{"formula": "amorphous phase of InGaZnO₄ (3 K/ps quench)", "case": "Zn atom (neighbours O at 1.92, 1.93 and 2.12 Å; H at 1.63 Å; nearest metal Ga at 3.03 Å; 1.63 Å from the defect) at interstitial H (charge -1; as H on metal; nearest metals Zn at 1.6 Å, In at 1.8 Å, In at 3.4 Å, In at 3.4 Å and Zn at 3.4 Å)", "xc": "r2SCAN", "remark": "not checked against measurements; a learned potential made the glass; usually not the lowest form at this charge; includes a lasting rearrangement of the glass; without the cell's charged background, about 0.2 eV higher per unit of positive charge; with the core hole its sign may differ", "initial-state Zn 1s core-level shift (CLS) from the mean Zn binding energy in the defect-free film [eV]": 0.23, "initial-state Zn 1s core-level binding energy shift relative to the same atom in the defect-free structure [eV]": 0.18}